Simulation summary

CdAg2SiS4 in Pc, no. 7, (100) surface | r2SCAN meta-GGA | surface energy σ: 0.41 J/m^2
GaTb3Te2 in C2/m, no. 12 | HSE06 hybrid DFT (remark: 4f levels left out) | calculated electronic band gap: 0.00 eV
Pd2Hf in I4/mmm, no. 139, (110) surface | r2SCAN meta-GGA (remark: on (110), O next to Hf, H to Hf and Pd) | activation barrier Ea for H2O(ads) dissociation calculated with the r2SCAN functional: 0.26 eV | energy of the H2O dissociation transition state with the r2SCAN functional: -0.78 eV | EFS(H2O dissociation, adjacent fragments, r²SCAN): -2.21 eV
HfTi3 in P63/mmc | r2SCAN meta-GGA | volume: 18.6 Å³ per atom
SnNi7Ge12O32 in Cm, no. 8 | r2SCAN+U (remark: the magnetic order is undecided) | net spin moment: 0.04 μB/atom
Fe2Ca11N10 in Cm, no. 8 | HSE06 hybrid DFT | calculated electronic band gap: 1.60 eV
ordered Sn0.125Ge0.875Te in R3m, no. 160, Co in an interstitial position (Co_i) | r2SCAN+rVV10, against HSE06's band edges | acceptor level above the VBM: 0.07 eV | ionization energy of the deepest defect level, measured from the nearer band edge: 0.07 eV
ThZr7O8Se8 in R3 | r2SCANh | volume: 17.1 Å³ per atom
VNb4O12 in P1, no. 1 | r2SCAN+U | volumetric mass density: 4.75 g/cc | energy relative to competing phases: 49 meV/atom
CrO(PO4) in P4/n | r2SCAN+rVV10 | shear modulus of elasticity: 47 GPa | Young's modulus: 110 GPa
In8AgLa2 in P4/mmm, no. 123, Cl in an interstitial position (Cl_i) | r2SCAN meta-GGA (remark: with one In atom pushed out of its site) | V(host + one Cl atom) − V(host): 20.6 Å³
V2BN in Cmcm | r2SCAN meta-GGA | volumetric mass density: 5.98 g/cc | energy relative to competing phases: 41 meV/atom | E_coh: 6.18 eV/atom | D(EF): 0.43 per eV per atom
La8Ge5Se in I-4, no. 82 | r2SCAN meta-GGA | ΔEf: -1.12 eV/atom
GaAgTeSe in Cc, no. 9, (221) surface | r2SCAN+rVV10 | surface energy σ: 0.46 J/m^2
Ru5FeCa24O36 in P-3, no. 147 | r2SCAN meta-GGA | volume: 12.7 Å³ per atom
PrIrCl in P-3m1 | r2SCAN+D4 | exfoliation energy (E_exf): 11.9 meV/Å² | exfoliation energy without dispersion correction: 1.9 meV/Å²
Ni5B3 in I4/mcm, no. 140, (102) surface | the study of adsorption in HSE06 (starting from r2SCAN's structures) | ΔE_Cl* (HSE06): -1.26 eV
Fe3TmSi2 in P6/mmm, no. 191, (10-11) surface | r2SCAN meta-GGA | E_vac − EF: 4.31 eV
Ir4Tm5Si10 in P4/mbm, no. 127, (110) surface | BEEF-vdW, on RPBE's structures | adsorption energy ΔE_H calculated with the BEEF-vdW functional: -0.49 eV | BEEF-vdW adsorption energy of CO: -1.61 eV | difference in adsorption energies (H minus CO) at the BEEF-vdW level: 1.12 eV
MgZn4Te5 in P3m1, interstitial B | r2SCAN+rVV10 | V(host + one B atom) − V(host): 7.8 Å³ | B-induced change in net cell magnetic moment (one atom added): 1 μ_B
MoAs2O7 in P21/c, no. 14 | G₀W₀@r2SCAN | calculated minimum direct gap minus fundamental gap from G0W0, excluding exciton binding: 0.40 eV
BaPt2S3 in P41212, (103) surface | r2SCAN meta-GGA | surface energy σ: 0.85 J/m^2
Ga3ZnTi4 in Fmmm, no. 69, (111) surface | r2SCAN meta-GGA | E_vac − EF: 3.96 eV
ZnNiDy in P-62m, no. 189 | r2SCAN meta-GGA | shear modulus of elasticity: 34 GPa | Young's modulus: 91 GPa